WMoSi4 (Cmmm), (010) surface, 3.9 Å film; PBEsol (remark: doubtful: it includes the strain energy of another functional's geometry); surface energy 2.73 J/m2
LaFeSi (P4/nmm), (100) slab, 4.0 Å film; PET-OMat-S (machine-learned potential); surface energy 1.21 J/m2
YTaO4 (P21/c), (010) surface, 7.4 Å film; MACE-MPA-0 (machine-learned potential); surface energy 0.99 J/m2
rock-salt NbC (Fm-3m), (001) surface, 11.1 Å film; r2SCAN (remark: doubtful: it includes the strain energy of another functional's geometry); surface energy 1.50 J/m2; vs measured: NbC (Fm-3m): mean surface energy = 2.35 J/m²
In2GaAs2Sb (P3m1), (11-20) slab, 8.6 Å film; PBEsol; surface energy 0.42 J/m2
Pt2Mo-type VNi2, (001) slab, 11.3 Å film; PBEsol; surface energy 3.11 J/m2
fcc titanium, (111) slab, 19.0 Å film; revPBE (remark: doubtful: it includes the strain energy of another functional's geometry); surface energy 1.77 J/m2; vs measured: Ti (phase not stated): mean surface energy = 1.69 J/m² (at the melting point)
strontium hexaboride (SrB6) (Pm-3m), (110) slab, 14.8 Å film; PBEsol+D3 (remark: doubtful: it includes the strain energy of another functional's geometry); surface energy 3.27 J/m2
SrPd2BiP (I4mm), (110) slab, 8.9 Å film; r²SCAN+rVV10 (remark: doubtful: it includes the strain energy of another functional's geometry); surface energy 0.80 J/m2
cuprite cuprous oxide, (111) slab, 9.8 Å film; PBEsol+U (remark: doubtful: it includes the strain energy of another functional's geometry); surface energy 0.91 J/m2
ZrWSi (Ima2), (010) slab, 9.4 Å film; MACE-MPA-0 (machine-learned potential); surface energy 2.60 J/m2
silica (SiO2) (C2221), (110) slab, 4.3 Å film; r2SCAN; surface energy 0.65 J/m2; vs measured: SiO2 (amorphous): mean surface energy = 0.26 J/m² (siloxane (Si-O-Si) surface)